Computed values

## triclinic C18H4Br4N4S4 (P-1)
PET-OMat-S+D3(BJ) (machine-learned potential) results
remark: without LO-TO splitting
highest optical phonon frequency at Γ: 3120 1/cm

## tetragonal AgCa2Pd3Sn4 (P-4m2)
optB88-vdW results
remark: doubtful: the k-mesh, or the interpolation on it, may be too coarse
density of states within about 0.2 eV of the Fermi energy: 0.453 states/eV per atom

## orthorhombic Ba2BiO9Pb2Sc (Cmmm)
MACE-MPA-0 (machine-learned potential) results
atomic volume: 15.5 A^3/atom

## hexagonal In2MgN (P6_3/mmc)
SevenNet-0 (machine-learned potential) results
formation energy per atom: 0.30 eV/atom

## MgHg4S2Se3 (R3m)
PBEsol results
atomic volume: 27.0 A^3/atom

## Cs2AgAuS2 (Ama2)
optB86b-vdW results
remark: doubtful: it includes the strain energy of another functional's geometry
ΔE relative to the P-6m2 ordered structure (0% unlike pairs): 4.343 meV per atom

## TiRuAl5 (P4/mmm), -1% biaxial strain in the (001) plane
r2SCAN results
atomic volume: 15.8 A^3/atom

## orthorhombic AlGeZr (Cmcm)
vdW-DF-cx results
density of states within about 0.2 eV of the Fermi energy: 0.462 states/eV per atom